DFT results

defect chalcopyrite cadmium gallium telluride (space group #82)
functional: r2SCANh
optical permittivity ε_opt: 7.97
lowest zone-center optical phonon frequency: 53 cm⁻¹
wavenumber of the highest vibrational mode at the Brillouin zone center with TO–LO splitting: 224 cm⁻¹

RaNb2O6 (space group C2221)
functional: hybrid DFT (HSE06)
theoretical bandgap energy: 4.43 eV